At the r2SCAN level, Zr4N5 [I4/m] (+1.6% (001) biaxial strain) shows an out-of-plane strain ε⊥ for the (001) orientation of -1.312 %.